Calculated properties

With HSE06 ΔSCF on r2SCAN+rVV10 geometries, we obtain for a surface Al atom (bonded to 5 O, and to O of the adsorbate; 2.0 Å below the adsorbate-free surface's top heavy atom) beside intact adsorbed SiMe3(OH) on amorphous Al2O3 surface at a coverage of 7.2 OH per nm² (adsorbed at a surface density of 0.90 × 10¹⁴ per cm²) (remark: its lab check passed, but had no case like this; one small patch, and a learned potential made the glass; the surface is metastable, as it has a lower form) an Al 2p3/2 BE shift from the substrate signal of 0.80 eV.
With r2SCAN ΔSCF on r2SCAN+rVV10 geometries, we obtain for an Al atom (in C2H6Al; bonded to 2 C, and to O and F of the surface) of reacted AlMe3 (split into C2H6Al (on F and O) and CH3 (on Si)) on amorphous SiO2 with 4.1 F per nm² (coverage 0.69 per nm²) (remark: not checked against measurements; one small patch, and a learned potential made the glass; the surface is metastable, as it has a lower form; other products may be lower) an aluminum 2p3/2 core-electron binding energy shift (ΔCEBE) from Al bonded to 3 C in an isolated Al(CH₃)₃ molecule of 0.53 eV, an initial-state part of the Al 2p3/2 shift (relative to Al bonded to 3 C in gaseous AlMe3) of 1.06 eV and a final-state (screening) part of the Al 2p3/2 shift (relative to Al bonded to 3 C in gaseous AlMe3) of -0.53 eV.
Calculations on a surface Al atom (bonded to 6 Ru and 4 Al, and to I of the adsorbate; level with the adsorbate-free surface's top heavy atom) beside reacted SiH2I2 (split into SiH (on Ru), H (on Ru), I (on Ru) and I (on Al and Ru)) on bare, unpassivated (110) RuAl (adsorbed at a surface density of 1.00 × 10¹⁴ per cm²) with PBEsol ΔSCF on r2SCAN+rVV10 geometries (remark: its lab check passed, but had no case like this; other products may be lower) yield an Al 2p3/2 BE shift from the substrate signal of 0.72 eV.
Calculations on a surface Al atom (bonded to 6 Ni and 4 Al, and to Cl of the adsorbate; level with the adsorbate-free surface's top heavy atom) beside reacted SiMeCl3 (split into CH3Cl2Si (on Ni) and Cl (on Al and Ni)) on bare, unpassivated (110) NiAl (adsorbed at a surface density of 1.08 × 10¹⁴ per cm²) with RPBE ΔSCF on r2SCAN+rVV10 geometries (remark: its lab check passed, but had no case like this; other products may be lower) yield an Al 2p3/2 BE shift from the substrate signal of 0.48 eV.